First-principles data

C diffusion in the Ir bulk; RPBE (remark: the same calculation in r2SCAN missed its lab check); relative stability of substitutional C (energy above the lowest-energy C state there) 0.58 eV; excess energy of C on an interstitial site over the most favorable C configuration there 0.00 eV